Simulation summary

At the r2SCAN on HSE06 geometries level, cadmium incorporated on the zirconium sublattice (Cd_Zr) in baddeleyite (ZrO₂) (charge -1, spin 1/2, about C1 symmetry, nucleus: O with 2 Zr at 2.10 to 2.15 Å, 1 O at 2.39 Å and 1 Cd at 2.48 Å, with the most spin) (remark: this charge is never the stable one) shows a quadrupole coupling eQVzz/h of ¹⁷O of -11.6 MHz and a net spin on the atom (in its Voronoi cell) of 0.646 electrons.